compound	symmetry	functional	calculated least direct gap [eV]
CaRh2O4	Pnma, orthorhombic	hybrid DFT (HSE06)	2.77